First-principles data

orthorhombic Ir5Mn3 (Cmmm) was studied in DFT (r2SCAN), where its enthalpy of formation equals -0.3 eV per atom.
an orthorhombic Ga3ZnTi2(1 5 1) slab (Cmmm) was studied in DFT (r2SCAN), where its work function φ equals 4.2 eV.
an orthorhombic KGeON(0 1 0) slab (Pca21) was studied in DFT (r2SCAN), where its E_surf equals 0.3 J m-2.
orthorhombic CuAgS (Pnma) was studied in HSE06+D3, where its enthalpy of formation equals -0.2 eV per atom.
orthorhombic SrLiSb (Pnma) was studied in hybrid DFT (HSE06), where its enthalpy of formation equals -1.1 eV per atom.
Within r2SCAN+U, triclinic VAlO3 (P-1) is found to have an enthalpy of formation of -2.9 eV per atom.
Within DFT (r2SCAN), orthorhombic Pt3Sm2Ge5 (Ibam) is found to have a volume of 19 Å³ per atom.
Within DFT (r2SCAN), O3-NaScO2 (R-3m) is found to have a mass density of 3.58 g cm⁻³, an energy relative to the most stable decomposition products of -196 meV/atom and a crystal binding energy relative to isolated atoms of 5.81 eV per atom.
tetragonal In3Rh4Sc (I4/mmm) was studied in DFT (r2SCAN), where its mass density equals 10.13 g cm⁻³, its energy relative to the most stable decomposition products equals 0 meV/atom, its crystal binding energy relative to isolated atoms equals 4.84 eV per atom and its N(E_F) equals 0.39 per eV per atom.
Within DFT (r2SCAN), a cubic SnCo3B(1 0 0) slab (Pm-3m) is found to have an E_surf of 1.7 J m-2.
Within r2SCAN+U, a rhombohedral MnMgF6(01-12) slab (R-3) is found to have an E_surf of 0.4 J m-2.
Within DFT (r2SCAN), cubic IrFe (Pm-3m) is found to have a shear modulus of 96 GPa and a modulus of elasticity in tension of 255 GPa.
triclinic Ta2Bi4O11 (P-1) was studied in DFT (r2SCAN), where its net spin moment equals 0.0 μB per atom.
a trigonal GaCu2Y3(0001) slab (P-3m1) was studied in DFT (r2SCAN), where its E_surf equals 1.2 J m-2.
a NaCl-type InP(2 1 0) slab was studied in DFT (r2SCAN), where its E_surf equals 0.6 J m-2. When InP (F-43m) is measured, the surface energy is 0.86 J/m² (single crystal, (110) face, indentation bend fracture).
Within DFT (r2SCAN), monoclinic SiO2 (C2/m) is found to have a shear modulus of 19 GPa and a modulus of elasticity in tension of 50 GPa. As measured, SiO2 (amorphous, fused silica) has a Young's modulus of 72 GPa (298 K). As measured, SiO2 (amorphous, vitreous) has a shear modulus of 31 GPa (298 K).